According to HSE12s, LaAgSi2 (Cmcm) has a N(E) within ~0.2 eV of EF of 0.237 states/eV per atom.

At the r2SCAN meta-GGA level, CdPbS2 (P4/mmm) (remark: without LO-TO splitting) shows a top zone-centre optical mode of 179 cm-1.

At the revTPSS level, HfNbSi (Ima2) shows a N(E) within ~0.2 eV of EF of 0.575 states/eV per atom.

According to HISS+SOC, TaNbAs4 (Cm) (under uniaxial strain of +1.5% in the [001] direction) (remark: doubtful: the gap is so narrow that the bands may be crossed or inverted) has a theoretical minimum direct band gap of 0.340 eV.